Computed values

HSE06 predicts that the C_2O≡Si• center near the SiO2/3C-SiC(001) interface (0.8 Å into the 3C-SiC from interface 1) (remark: one site in one model) has a net magnetic moment (spin only) in charge state -1 of 0.00 μB, a shortest interatomic distance from the Si atom to a bonded neighbour, O, charge state -1 of 1.679 Å and an IAO atomic charge of Si for the defect in charge state -1 of 0.77 e.